crystal & symmetry & method & remark & computed electronic band gap [eV] \\
\hline
vacancy-ordered double perovskite cesium hafnium bromide & - & HSE06 hybrid DFT & - & 4.38 \\
KBa2V2F11 & C2/m & HSE06 hybrid DFT & - & 3.64 \\
AlCrMoO6 & P4_2nm, no. 102 & HSE06 hybrid DFT & - & 2.26 \\
K3Sm3HfS8 & R-3m, no. 166 & HSE06 hybrid DFT & 4f levels left out & 2.79 \\
C10H10Cl2 & P21 & r2SCAN+rVV10 & - & 3.84 \\
Li3YSe3 & R-3, no. 148 & HSE06 hybrid DFT & - & 3.41 \\
Cs2CeScSe4 & P-3m1, no. 164 & HSE06 hybrid DFT & - & 2.48 \\
monoclinic dimethylarsinic acid (C2H7AsO2) & - & r2SCAN+rVV10 & - & 5.38 \\
CrGeOS & R3m & HSE06 hybrid DFT & - & 0.00 \\
Na4Ag3PbF12 & Im-3, no. 204 & HSE06 hybrid DFT & - & 3.05 \\
UZrSe4 & C2/m, no. 12 & r2SCAN+rVV10 & - & 0.00 \\
CsCrGeTe3 & P2_1/m, no. 11 & HSE06 hybrid DFT & - & 0.93 \\
Co2AuTe4 & Fd-3m, no. 227 & HSE06 hybrid DFT & - & 0.00 \\
Li2MnGeCl6 & R3 & HSE06 hybrid DFT & - & 4.43 \\
MgMnScS4 & C2/c & r2SCAN meta-GGA & - & 0.54 \\
Mg5CdO6 & C2/m, no. 12 & HSE06 hybrid DFT & - & 4.55 \\
C13H16FN5O2S2 & P-1, no. 2 & HSE06 hybrid DFT & - & 4.15 \\
SrHfSi3O9 & P-6c2 & HSE06 hybrid DFT & - & 6.55 \\
CsH2 & C2/m, no. 12 & r2SCAN meta-GGA & - & 2.91 \\
LiCa4F10 & C2/m, no. 12 & HSE06 hybrid DFT & - & 3.74 \\
Ba4BiTe2Cl & I4/mmm, no. 139 & HSE06 hybrid DFT & - & 0.99 \\
IrCdTlH6 & P312 & HSE06 hybrid DFT & - & 2.23 \\
Fe2Co2Ni3 & C2/m, no. 12 & HSE06 hybrid DFT & - & 0.00 \\
SrMg2Ag2Sn2 & R-3m, no. 166 & HSE06 hybrid DFT & - & 0.00 \\
YAs3O9 & Cc & HSE06 hybrid DFT & - & 5.46 \\
Y6BiAs2Se3 & C2/m & r2SCAN+rVV10 & - & 0.00 \\
LaPd7Bi2 & I4/mmm, no. 139 & r2SCAN meta-GGA & - & 0.00 \\
HgPtTeO6 & P-31c, no. 163 & HSE06 hybrid DFT & - & 2.24 \\
La2TiNbN5 & Cmc2_1, no. 36 & HSE06 hybrid DFT & - & 1.07 \\
V2CoRh3 & Cmmm, no. 65 & r2SCAN meta-GGA & - & 0.00 \\
La2YScP4 & P2/m & HSE06 hybrid DFT & - & 0.00 \\
FeSeS & Pmn2_1, no. 31 & HSE06 hybrid DFT & - & 1.87 \\